Task: estimate the r2SCAN result for argyrodite Cu8SiS6.
Answer: elastic constant C11 115 GPa, elastic constant C12 52.9 GPa, elastic constant C13 72.6 GPa, elastic constant C22 116 GPa, elastic constant C23 60.8 GPa and elastic constant C33 117 GPa

Q: What does r2SCAN+rVV10 give for triclinic C22H12MnO8 (space group P-1, #2)?
A: The elastic constant C11 is 35.1 GPa, the elastic constant C12 is 29.2 GPa, the elastic constant C13 is 38.6 GPa, the elastic constant C22 is 80.7 GPa, the elastic constant C23 is 54.5 GPa and the elastic constant C33 is 110 GPa.